First-principles data

| Formula | Space group | Functional | Real part of the dielectric function at 633 nm | Dielectric loss factor ε″ at 633 nm wavelength |
|---|---|---|---|---|
| SnPt2SrSb | P4/nmm, #129 | r2SCAN meta-GGA | -4.9 | 12 |